Computed values

Si: the Si(001) surface with 3 Si added, structure 74106b
functional: r²SCAN
energy relative to the starting structure: -1.09 eV

HfO2: polar orthorhombic HfO2 with 1 C and 3 Si added, and 3 Hf removed, structure ec0b31
functional: r²SCAN
energy relative to the starting structure: -0.22 eV